{"formula": "gaseous NbCl4(NHtBu)⁻", "case": "doublet, anion of: (tert-butylamido)tetrachloroniobium", "xc": "ωB97X-D3(BJ)", "max. Hirshfeld spin on any one Cl atom": 0.06, "NHtBu Hirshfeld spin population": 0.05}